First-principles data

PET-MAD-S 1.6+D3(BJ) (machine-learned potential) gives trigonal ordered In0.25Ga0.75Te0.5S0.5 (P3m1, No. 156) a mean atomic volume of 26.7 Å³/atom.
r²SCAN+rVV10 predicts that SrCaRh2Zn (Imm2) has a mean atomic volume of 20.9 Å³/atom.
r²SCAN predicts that hexagonal Ti6SeO5 (P-62m, No. 189) (+2% (10-10) biaxial strain) has a mean atomic volume of 11.2 Å³/atom.
DFT-LDA gives rock-salt BaO (Fm-3m) (+0.5% biaxial strain in the (110) plane) a mean atomic volume of 20.5 Å³/atom.
HSEsol gives orthorhombic SiGe5 (Imm2, No. 44) a mean atomic volume of 21.9 Å³/atom.
rSCAN gives tetragonal Zr2Al3 (P4/m, No. 83) a mean atomic volume of 18.5 Å³/atom.
HISS+SOC predicts that rhombohedral TiNbC (R3m, No. 160) has a mean atomic volume of 13.4 Å³/atom.
HSE gives tetragonal LaLuV2O8 (I-4m2, No. 119) (+0.5% (001) biaxial strain) a mean atomic volume of 14.1 Å³/atom.